DFT results

HfTiSnS6 (R-3) | HSE06+D3 | cell volume per atom: 22.1 A^3/atom